DFT results

We ran PET-OMat-S+D3(BJ) (machine-learned potential) on monoclinic Hf₂PtSe₄TeS (space group Cm) (remark: doubtful: the cell and its end members may not have kept one structure) and found that its energy of mixing from Hf2PtSe4Te2 and Hf2PtSe4S2 in the Cm structure is -23.59 meV/atom.